Calculated properties

The reaction Ru(tmm)(CO)3 → C7H5O3Ru* + H* (by C-H scission; Ru(tmm)(CO)3 = tricarbonyl(trimethylenemethane)ruthenium) on W native oxide, modeled as a-WO3 with 4.1 OH/nm² (1.46 nm² cell, gas at 10 Pa) was studied in transition-state theory on ωB97M-V//r2SCAN+rVV10 (remark: r2SCAN+rVV10 missed its lab check on sticking probabilities; one patch of a glass that a learned potential made; the product can fall back, so it assumes a further step that takes 1 s; with estimated vibrations), where its log10 of the net rate per site in s⁻¹, ignoring competing reactions (150 °C) equals -23.4, its log10 of the net rate per site in s⁻¹, ignoring competing reactions (250 °C) equals -21.6, its log10 of the net rate per site in s⁻¹, ignoring competing reactions (350 °C) equals -20.4 and its log10 of the net rate per site in s⁻¹, ignoring competing reactions (450 °C) equals -19.4.

Within binary-encounter-Bethe (BEB) theory on Hartree-Fock orbitals with an ωB97M-V threshold, gaseous Ru(allyl)(CO)3 (name: (allyl)tricarbonylruthenium) (remark: not checked against measurements; Hartree-Fock's electronic state may differ from DFT's) is found to have an electron-impact ionization rate coefficient (Maxwellian electrons, kT = 2 eV) of 6e-16 m³/s, an electron-impact ionization rate coefficient (Maxwellian electrons, kT = 3 eV) of 3.9e-15 m³/s, an electron-impact ionization rate coefficient (Maxwellian electrons, kT = 5 eV) of 2.3e-14 m³/s and an electron-impact ionization rate coefficient (Maxwellian electrons, kT = 10 eV) of 1.2e-13 m³/s.